Computed values

- B1 Ca1 N1 Ru1 (P4/nmm): r²SCAN cell volume per atom 12.9 Å^3/atom